DFT results

Crystal & Space group & Theory & Remark & Magnetic moment [μB/atom] \\
\hline
Li$_{2}$ZrGe$_{2}$O$_{7}$ & P$\bar{1}$ & r²SCAN & - & 0.0 \\
Fe$_{4}$OS$_{3}$ & P4mm & r²SCAN+rVV10 & - & 0.0 \\
B2 LuAu & Pm$\bar{3}$m & r²SCAN & - & 0.0 \\
K$_{2}$Cr$_{5}$O$_{10}$ & C2/m & r²SCAN+U & - & 0.7 \\
As3 Mo3 Rb1 & No. 176 & r²SCAN & the magnetic order is undecided & 0.1 \\
KMnZrF7 & Cmcm & r²SCAN+U & the magnetic order is undecided & 0.5 \\
GdPdSn & P-62m & GGA-PBE & - & 0.0 \\
Hf2NiCu & Amm2 & GGA-PBE & - & 0.0 \\
RbMnP & P4/nmm & GGA-PBE & - & 0.0 \\
SrPbSe$_{2}$ & R$\bar{3}$m & r²SCANh & - & 0.0 \\
CaBe(OH)4 & Cc & r²SCAN & - & 0.0 \\
ZnInGaTe$_{4}$ & I$\bar{4}$ & HSE & - & 0.0 \\
Co$_{2}$NiPt & P4/mmm & r²SCAN & - & 1.3 \\
Li$_{3}$TaS$_{4}$ & I$\bar{4}$2m & HSE & - & 0.0 \\
NaMn$_{4}$O$_{8}$ & P4$_{2}$/m & HSE & - & 0.0 \\
NiMn$_{2}$SbO$_{6}$ & P1 & r²SCAN+rVV10 & - & 0.7 \\